Simulation summary

crystal	space group	functional	remark	AlInGaBAs4–AlInGaBSb4 mixing energy (Pm endmembers as reference) [meV/atom]
AlInGaBSbAs3	Pm	LAK	doubtful: it includes the strain energy of another functional's geometry	-9.695